Computed values

Pd2BiPo in P-6m2
functional: r²SCAN
enthalpy of formation: -0.30 eV atom⁻¹

K2Cd3GeP4 in Cm
functional: HSE06
enthalpy of formation: -0.28 eV atom⁻¹

BaNiO3 in P63cm
functional: r2SCAN+U
enthalpy of formation: -1.88 eV atom⁻¹

HgP in R-3m
functional: r2SCAN+rVV10
enthalpy of formation: 0.03 eV atom⁻¹

CsIn5S8 in C2/m
functional: r2SCAN+rVV10
enthalpy of formation: -0.92 eV atom⁻¹

Mn in Im-3m
functional: r²SCAN
enthalpy of formation: 0.00 eV atom⁻¹
observed: Mn (β, P4332): formation enthalpy 2 kJ/mol (298 K)

Bi4O7 in P-1
functional: HSE06
enthalpy of formation: -1.01 eV atom⁻¹

InSbS4 in P2/m
functional: r2SCAN+rVV10
enthalpy of formation: -0.40 eV atom⁻¹